pyrochroite MnO2H2 by r2SCAN → net magnetization 0.00 μB/atom
tetragonal Ni2BeOF4 (I41/amd, No. 141) by r2SCAN+U → net magnetization 0.50 μB/atom
LuPtGe (P-62m) by r2SCAN → net magnetization 0.00 μB/atom
Sr2PbO4-type SnCd2O4 by PBE → net magnetization 0.00 μB/atom
orthorhombic LiBO2 (P212121, No. 19) by r2SCAN → net magnetization 0.00 μB/atom
CuPdO2 (I41/amd) by r2SCAN → net magnetization 0.00 μB/atom
Y2SnSe5 (I4/mmm) by r2SCAN+rVV10 → net magnetization 0.00 μB/atom
orthorhombic GaNi2Y2 (Immm, No. 71) by r2SCAN → net magnetization 0.00 μB/atom
triclinic AlBaSi5O2N7 (P1, No. 1) by r2SCAN → net magnetization 0.00 μB/atom
CuCrO4 (P4/nmm) by r2SCAN+U → net magnetization 0.00 μB/atom
NP-SnPdLa by r2SCAN → net magnetization 0.00 μB/atom
hexagonal BeFe3Zr2 (P63/mmc, No. 194) by r2SCAN → net magnetization 0.00 μB/atom